Substitutional Pb on the In site (Pb(In)) (5-fold site) in Cd3In2O6 in R3m (1 in 6) was studied in r2SCAN, where its theoretical HOMO-LUMO energy gap ΔE_HL equals 0.000 eV.
Within HSE06, the (010) MgCdSSe surface in Cm (10.4 Å film) is found to have a theoretical E_gap of 3.11 eV.